DFT results

SnSi2Ge3 (C222), -1% isotropic strain within the (001) plane by PET-OMat-S (machine-learned potential) => energy relative to the unstrained cell 1.771 meV/atom, mean in-plane stress, positive in tension -1.146 GPa
CdZnTe2 (P-4m2), -1.2% isotropic strain within the (110) plane by PET-OMat-S (machine-learned potential) => energy relative to the unstrained cell 1.414 meV/atom, mean in-plane stress, positive in tension -0.580 GPa